Task: estimate the DFT (r2SCAN) result for V$_{3}$Mn$_{2}$ReCo$_{3}$Pt$_{3}$ in P-1 (remark: doubtful).
Answer: average bond length from Re to its 12 closest atoms 2.661 Å